Simulation summary

Compound & Symmetry & Case & Theory & D(E) averaged from about 0.2 eV below to about 0.2 eV above EF [states/eV per atom] \\
\hline
Ga3PBi2 & Imm2 & - & PBE & 0.065 \\
(100) tetragonal ZrCuSiAs surface & P4/nmm, No. 129 & 7.3 Å film & RPBE & 0.523 \\
(010) orthorhombic ordered Ta0.5Nb0.5 surface & Cmmm, No. 65 & 18.5 Å film & PBEsol & 1.342 \\
(010) orthorhombic WIrO4 surface & Cmmm, No. 65 & 6.7 Å film & r2SCAN & 0.696 \\